Compound	System	Functional	Remark	Result
interstitial H in amorphous In-Ga-Zn oxide (In:Ga:Zn = 1:1:2)	mean over sites	HSE06 (relaxed in HSE06)	a learned potential made the glass; not checked against measurements; leaves out levels buried in the valence band, so may be too shallow; some of its traps are shallow in r2SCAN, and may ionise in a larger cell	filled Kohn-Sham defect level relative to the conduction band minimum (charge -1, as a hydroxyl beside two trapped electrons) -0.92 eV
an O vacancy in amorphous InGaZnO4 of low density (5.53 g/cm³)	mean over sites	HSE	a learned potential made the glass; probably too shallow; leaves out levels buried in the valence band, so may be too shallow; some of its traps are shallow in r2SCAN, and may ionise in a larger cell	filled Kohn-Sham defect level relative to the conduction band minimum (charge 0) -1.37 eV